{"formula": "Ba₂CuAlF₉", "sg": "No. 4", "xc": "r2SCAN+U", "electrons per atom (filled shells, Ba 5p)": 5.9, "band centre from the valence band top (filled shells, Ba 5p) [eV]": -9.87, "electrons per atom (filled shells, Cu 3d)": 9.1, "band centre from the valence band top (filled shells, Cu 3d) [eV]": -3.09, "electrons per atom (filled shells, Al 3p)": 0.5, "band centre from the valence band top (filled shells, Al 3p) [eV]": -4.73}
{"formula": "PbTeO₄ (lead(II) tellurate)", "sg": "No. 15", "xc": "r2SCAN", "electrons per atom (filled shells, Pb 6s)": 1.8, "band centre from the valence band top (filled shells, Pb 6s) [eV]": -4.82, "electrons per atom (filled shells, Pb 6p)": 0.9, "band centre from the valence band top (filled shells, Pb 6p) [eV]": -3.12, "electrons per atom (filled shells, Te 5s)": 0.7, "band centre from the valence band top (filled shells, Te 5s) [eV]": -9.94}
{"formula": "BaNi2SbAs", "sg": "P4/nmm", "xc": "r2SCAN", "electrons per atom (filled shells, Ba 5p)": 6.0, "band centre from the Fermi level (filled shells, Ba 5p) [eV]": -13.13, "electrons per atom (filled shells, Ni 3d)": 8.9, "band centre from the Fermi level (filled shells, Ni 3d) [eV]": -1.69, "electrons per atom (filled shells, Sb 5s)": 1.7, "band centre from the Fermi level (filled shells, Sb 5s) [eV]": -9.63}
{"formula": "Cs₃K₂TcO₆", "sg": "No. 12", "xc": "r2SCAN", "electrons per atom (filled shells, O 2p)": 5.0, "band centre from the valence band top (filled shells, O 2p) [eV]": -1.48}
{"formula": "InVSbO₆", "sg": "No. 15", "xc": "r2SCAN+U", "electrons per atom (filled shells, In 5s)": 0.5, "band centre from the valence band top (filled shells, In 5s) [eV]": -6.24, "electrons per atom (filled shells, In 5p)": 0.7, "band centre from the valence band top (filled shells, In 5p) [eV]": -4.70, "electrons per atom (filled shells, V 3d)": 2.9, "band centre from the valence band top (filled shells, V 3d) [eV]": -3.37}
{"formula": "SrAu₁₁Zn", "sg": "No. 12", "xc": "r2SCAN", "electrons per atom (filled shells, Au 5d)": 9.8, "band centre from the Fermi level (filled shells, Au 5d) [eV]": -4.38, "electrons per atom (filled shells, Zn 3d)": 10, "band centre from the Fermi level (filled shells, Zn 3d) [eV]": -7.70}
{"formula": "CrF₃·3H₂O", "sg": "No. 160", "xc": "r2SCAN+U+rVV10", "electrons per atom (filled shells, F 2p)": 5.6, "band centre from the valence band top (filled shells, F 2p) [eV]": -3.52}
{"formula": "LaRuRhSi2", "sg": "I-4m2", "xc": "r2SCAN", "electrons per atom (filled shells, Rh 4d)": 8.3, "band centre from the Fermi level (filled shells, Rh 4d) [eV]": -3.30, "electrons per atom (filled shells, Si 3p)": 2.7, "band centre from the Fermi level (filled shells, Si 3p) [eV]": -3.56}